First-principles data

crystal & symmetry & functional & remark & result \\
\hline
intermetallic La12In3Bi & P4/mmm & r2SCAN & - & states at the Fermi level 1.24 per eV per atom \\
Ti6TaAl5 & Cmmm & r2SCAN & - & bulk modulus 127 GPa \\
CoIrGe4 (cobalt iridium germanide) & P4/mmm & r2SCAN & - & unscreened plasma energy of free electrons 5.17 eV; least unscreened plasma energy over polarisations 4.65 eV; lowest plasmon 20.04 eV; plasmonic quality −ε1/ε2 at 633 nm 0.20; sunlight absorbed by an opaque piece 39 %; daylight through a 10 nm film 28 % \\
InPS4 & C2/m & r2SCAN + spin-orbit coupling & - & valence spin splitting 0.00 meV; valence spin splitting coefficient α 0.00 eV Å; conduction spin splitting 0.00 meV; conduction spin splitting coefficient α 0.00 eV Å \\
Ag4GaAl7 & P-3m1 & r2SCAN & metallic, and in good metals electrons carry most of the heat & bulk over shear modulus 3.10; longitudinal sound speed 4.86 km/s; transverse sound speed 2.31 km/s; mean sound speed 2.59 km/s; Debye temperature 304 K; minimum lattice thermal conductivity 0.81 W/(m K) \\
intermetallic Mg2Cu3Au4 & C2/m & r2SCAN & - & mean Bader basin volume (Mg) 5.4 Å³; mean Bader basin volume (Cu) 13.4 Å³; mean Bader basin volume (Au) 21.9 Å³ \\
Hf3Al & Pm-3m & r2SCAN & - & states at the Fermi level 0.80 per eV per atom \\
MgHfZr2C & P4/mmm & r2SCAN & - & formation energy -0.39 eV/atom \\
CaVF6 (calcium vanadium fluoride) & C2/m & r2SCAN+U & - & quadrupole coupling size (V) 14.4 MHz; highest NQR line (V) 3.08 MHz \\
GeLi2PbS4 & I-42m & r2SCAN shifted to the HSE06 gap + spin-orbit coupling & - & refractive index at long wavelengths 2.64; electronic permittivity 6.95; refractive index at 589 nm 3.02; birefringence at long wavelengths 0.015; birefringence at 589 nm 0.107; onset of direct absorption at 1 per μm 2.22 eV \\
CoPdIrO6 (cobalt palladium iridium oxide) & P-31c & r2SCAN+U & - & states at the Fermi level 0.090 per eV per atom \\
C12H20Cl8N2Ni3O2 & P-1 & r2SCAN+rVV10 & - & mean Bader basin volume (N) 13.5 Å³; mean Bader basin volume (H) 5.0 Å³; mean Bader basin volume (Ni) 9.9 Å³; mean Bader basin volume (C) 10.5 Å³; mean Bader basin volume (O) 15.7 Å³; mean Bader basin volume (Cl) 28.0 Å³ \\
Br3ClI & P1 & r2SCAN+rVV10 & - & electrons per atom (filled shells, I 5p) 4.4; band centre from the valence band top (filled shells, I 5p) -2.61 eV; electrons per atom (filled shells, Br 4p) 5.1; band centre from the valence band top (filled shells, Br 4p) -2.13 eV; electrons per atom (filled shells, Cl 3p) 5.2; band centre from the valence band top (filled shells, Cl 3p) -2.90 eV \\
Tl3Pu3SnS8 (thallium plutonium tin sulfide) & R-3m & r2SCAN+rVV10 & - & volume 27.9 Å³/atom \\
C12H13ClN2O4 & P21 & r2SCAN+rVV10 shifted to the HSE06 gap & - & onset of direct absorption at 1 per μm 4.01 eV; theoretical onset above band gap 0.15 eV; onset of direct absorption at 10 per μm 4.09 eV; direct absorption at 589 nm 0.00 per μm; efficiency of an ideal solar cell 0.5 μm thick by direct absorption 0.0 % \\
Au2BiP2 (gold bismuth phosphide) & C2/m & r2SCAN & - & mean Bader basin volume (Au) 22.9 Å³; mean Bader basin volume (Bi) 26.9 Å³; mean Bader basin volume (P) 19.5 Å³ \\